Computed values

MS-PBEl run on CaSrSi (F-43m, cubic) (remark: doubtful: it includes the strain energy of another functional's geometry) finished: E_form = -0.38 eV/atom
GGA-PBEsol run on VAgF6 (C2/m, monoclinic) finished: E_form = -2.32 eV/atom
r2SCAN+SOC run on InAgAu (I4mm, tetragonal) (remark: doubtful: it includes the strain energy of another functional's geometry) finished: E_form = -0.13 eV/atom
PET-OMat-S (machine-learned potential) run on Zr2Ge (I4/mmm) finished: E_form = -0.69 eV/atom
PET-OMAD-S (machine-learned potential) run on Al6CuLa2Si4 (R-3m, rhombohedral) finished: E_form = -0.35 eV/atom
r²SCAN run on Ru3WSi2 (P4/mmm, tetragonal) finished: E_form = -0.47 eV/atom
PET-MAD-S 1.6 (machine-learned potential) run on Al8Rh5Ir (P2/m, monoclinic) finished: E_form = -0.96 eV/atom
SG4 run on Cu7Rh3 (C2/m, monoclinic) (remark: doubtful: it includes the strain energy of another functional's geometry) finished: E_form = 0.08 eV/atom
r2SCAN+D3(BJ) run on ordered Ta0.75Nb0.25Se0.25S2.75 (Pm, monoclinic) finished: E_form = -1.01 eV/atom
HSE06+D3(BJ) run on ordered Hf0.5Zr0.5VS4 (C2/m, monoclinic), two-dimensional (2D) nanosheet, 1 layer thick (remark: doubtful: it includes the strain energy of another functional's geometry) finished: E_form = -1.30 eV/atom
TM run on Pt3Mo (P6_3/mmc, hexagonal) finished: E_form = -0.24 eV/atom
r²SCAN run on V4N5 (I4/m, tetragonal) finished: E_form = -1.16 eV/atom
SevenNet-0 (machine-learned potential) run on HgAg2GeSe4 (I-42m, tetragonal) finished: E_form = -0.22 eV/atom
HSE06 run on Hf3WPd4Si4 (Pm) finished: E_form = -0.87 eV/atom
GGA-PBEsol run on TaSr2NO3 (Cmcm, orthorhombic) finished: E_form = -2.62 eV/atom
MACE-MPA-0 (machine-learned potential) run on ReSeTe (F-43m, cubic) finished: E_form = -0.30 eV/atom
GGA-PBEsol run on ordered Cs0.5K1.5LiSb (Pm, monoclinic) finished: E_form = -0.47 eV/atom
optB88-vdW run on Al3RuNb2 (P6_3/mmc, hexagonal) (remark: doubtful: it includes the strain energy of another functional's geometry) finished: E_form = -0.42 eV/atom
HSE06 run on Al8N4AsP3 (Cm, monoclinic) (remark: doubtful: it includes the strain energy of another functional's geometry) finished: E_form = -0.81 eV/atom
SevenNet-l3i5+D3(BJ) (machine-learned potential) run on ScLaO3 (P2_1/m, monoclinic) finished: E_form = -3.53 eV/atom
SCAN+rVV10 run on Sn2Pt3SeS9 (Cm, monoclinic) (remark: doubtful: it includes the strain energy of another functional's geometry) finished: E_form = -0.55 eV/atom
r²SCAN run on ordered Mg0.25Zn0.75InAsSe (R3m, rhombohedral) finished: E_form = -0.64 eV/atom
r2SCAN+rVV10 run on hexagonal GaYO3 (P6_3cm, hexagonal) finished: E_form = -3.06 eV/atom
rev-vdW-DF2 run on ordered SiSe0.75S0.25 (P1, triclinic) finished: E_form = -0.31 eV/atom
r²SCAN run on Sn2ZnHf6 (P-62m, hexagonal) finished: E_form = -0.33 eV/atom
LDA run on Ta2TiSi4Ge2 (P1, triclinic) (remark: doubtful: it includes the strain energy of another functional's geometry) finished: E_form = -0.52 eV/atom
LDA run on ScSeCl (Pmmn, orthorhombic) (remark: doubtful: it includes the strain energy of another functional's geometry) finished: E_form = -2.00 eV/atom
HSE06 run on NiSc2Mg (P4/mmm, tetragonal) (remark: doubtful: it includes the strain energy of another functional's geometry) finished: E_form = -0.29 eV/atom
r2SCAN+SOC run on In2Ba3Ge2 (Immm, orthorhombic) (remark: doubtful: it includes the strain energy of another functional's geometry) finished: E_form = -0.66 eV/atom
HSE06 run on Fe5Sb3As (Imm2, orthorhombic) (remark: doubtful: it includes the strain energy of another functional's geometry) finished: E_form = 0.06 eV/atom
HSE06 run on Al5CuRu4 (P4/mmm, tetragonal) (remark: doubtful: it includes the strain energy of another functional's geometry) finished: E_form = -0.77 eV/atom
GGA-PBEsol run on CdK3H5 (I4/mcm, tetragonal) finished: E_form = -0.19 eV/atom